DFT results

crystal  space group  case  method  electronic DOS in a window of about ±0.2 eV centered on the Fermi energy [states/eV per atom]
IrAl$_{3}$  P4$_{2}$/mnm  (100) face, 9.8 Å film  hybrid DFT (HSE06)  0.331